| formula | space group | theory | cell volume per atom [A^3/atom] |
|---|---|---|---|
| MoZr2N | C2/m | r2SCAN | 16.7 |